First-principles data

Crystal, Space group, Case, Theory, Remark, Result
orthorhombic Ga2O3, "Pbcn, no. 60", "S_O, 8d site (0.15, 0.39, 0.4), growth conditions most favorable to the defect", r2SCAN with HSE06 band edges, further charges may be stable, defect formation energy at the valence band maximum (q = +3) -1.88 eV; defect formation energy at the valence band maximum (q = +1) 0.95 eV
orthorhombic BeZn3O4, "Pmn2_1, no. 31", "Be_i, in the growth limit that most favours this defect", r2SCAN with HSE06 band edges, further charges may be stable, defect formation energy at the valence band maximum (q = +1) 0.96 eV
monoclinic ZnTiB2O6, "P2_1/c, no. 14", "Ti_Zn, in the growth limit that most favours this defect", r2SCAN with HSE06 band edges, further charges may be stable, defect formation energy at the valence band maximum (q = 0) 0.18 eV
gamma-Ge3N4, -, "S_N, in equilibrium with the host's decomposition products", r2SCAN with HSE06 band edges, further charges may be stable, defect formation energy at the valence band maximum (q = +1) 0.78 eV
rhombohedral SnZnF6, "R-3, no. 148", "Al_Sn, in the growth limit that most favours this defect", r2SCAN with HSE06 band edges, further charges may be stable, defect formation energy at the valence band maximum (q = 0) 1.33 eV
layered perovskite Ti2La2O7, "P2_1, no. 4", "O_i, in the growth limit that most favours this defect", r2SCAN with HSE06 band edges, -, defect formation energy at the valence band maximum (q = +3) -1.40 eV; defect formation energy at the valence band maximum (q = +1) 0.83 eV
cubic W2HfO8, -, "Nb_W, 4a site at x = 0.85, y = 0.85, z = 0.85, growth conditions giving the lowest defect formation energy", r2SCAN with HSE06 band edges, further charges may be stable, defect formation energy at the valence band maximum (q = 0) 2.19 eV; defect formation energy at the valence band maximum (q = -1) 3.67 eV
tetragonal double perovskite GaSr2SbO6, -, "W_Sb, in the growth limit that most favours this defect", r2SCAN with HSE06 band edges, further charges may be stable, defect formation energy at the valence band maximum (q = +1) -2.79 eV; defect formation energy at the valence band maximum (q = 0) 0.43 eV
Ta2O3(TeO3)2, P21/c, "Ta on Te's site, site 4e at 0.46 0.06 0.83, in the growth that favours it most", r2SCAN with HSE06 band edges, -, defect formation energy at the valence band maximum (q = +1) -0.57 eV
Ruddlesden-Popper Sr2HfO4, I4/mmm, "Hf on Sr's site, in the growth that favours it most", r2SCAN with HSE06 band edges, "further charges may be stable; The perfect crystal gains by a distortion that a defect or a carrier set off in another calculation, so it is probably unstable at 0 K, and these numbers are for the undistorted form; From another starting structure this defect rearranged the whole cell, so a lower form exists, its energies are upper limits, and its levels may be wrong", defect formation energy at the valence band maximum (q = +1) -1.74 eV
RbNbO3, P4mm, "Ti on Nb's site, in the growth that favours it most", r2SCAN with HSE06 band edges, -, defect formation energy at the valence band maximum (q = 0) 1.32 eV; defect formation energy at the valence band maximum (q = -1) 1.96 eV
Pb5Zr4TiO15, Cm, "Pb on Zr's site, site 2a at 0.45 0 0.11, in the growth that favours it most", r2SCAN with HSE06 band edges, -, defect formation energy at the valence band maximum (q = 0) 0.76 eV